DFT results

Q: What does DFT-r2SCAN give for Ca3Mg2Au4 (space group C2/m)?
A: The V/N is 24 Å3/atom.

Q: What does DFT-r2SCAN give for orthorhombic Ba₃NpN₄ (barium neptunium nitride) (space group Pmn2₁)?
A: The c-axis electron effective mass is 1.6 m_0 and the electron effective mass along the b axis is 1.8 m_0.

Task: estimate the DFT-r2SCAN result for tetragonal intermetallic TaNi₆In (space group P4/mmm).
Answer: DOS at E_F 0.13 per eV per atom

Q: What does r2SCAN+rVV10 give for monoclinic ScPaTe₄ (scandium protactinium telluride) (space group P2/m)?
A: The hole effective mass at 15 degrees from the direction perpendicular to the bc plane is 1.2 m_0, the hole effective mass along b is 1.4 m_0 and the effective mass of holes at 15° to the c-axis is 2.6 m_0.